Simulation summary

compound; symmetry; system; method; remark; result
wurtzite MgSe; P63mc; neutral Cu interstitial, 36-atom cell; DFT (PBEsol); doubtful: the moment doesn't fit the electron count, so bands are partly filled on this k-mesh; "total spin magnetic moment of the cell 0.750 μ_B; largest local magnetic moment (spin contribution) 0.122 μ_B"
trigonal SnSiC2; No. 156; Vac_Sn^{0} (site 2 of 3), 36-atom cell; PBEsol+D3(BJ); doubtful: the moment doesn't fit the electron count, so bands are partly filled on this k-mesh; "total spin magnetic moment of the cell 0.946 μ_B; largest local magnetic moment (spin contribution) 0.665 μ_B"
hexagonal WMoTe4; No. 187; W_Te^{0} (next to 3 W), 24-atom cell; DFT (PBE); doubtful; total spin magnetic moment of the cell 0.001 μ_B
Ga4TeSeS2; P3m1; neutral Ga vacancy (site 3 of 4), 32-atom cell; optB86b-vdW; doubtful: the moment doesn't fit the electron count, so bands are partly filled on this k-mesh; "total spin magnetic moment of the cell 0.564 μ_B; largest local magnetic moment (spin contribution) 0.038 μ_B"
rhombohedral GaIn3O6; No. 146; Pb_Ga, 1 in 4; DFT (PBEsol); doubtful; "total spin magnetic moment of the cell 0.218 μ_B; largest local magnetic moment (spin contribution) 0.024 μ_B"
trigonal AlGa2P3; No. 156; Fe_Ga (site 1 of 2), 1 in 8; DFT (PBE); doubtful: the moment doesn't fit the electron count, so bands are partly filled on this k-mesh; "total spin magnetic moment of the cell 3.107 μ_B; largest local magnetic moment (spin contribution) 2.394 μ_B"
trigonal GaIn3TeSe3; No. 156; As_Se (site 3 of 3), 8.33% As; PBE+D3(BJ); doubtful; "total spin magnetic moment of the cell 0.143 μ_B; largest local magnetic moment (spin contribution) 0.014 μ_B"
monoclinic H2MnO2; No. 12; Cu_Mn, 1 in 6; LDA+U; -; "total spin magnetic moment of the cell 4 μ_B; largest local magnetic moment (spin contribution) 4.586 μ_B"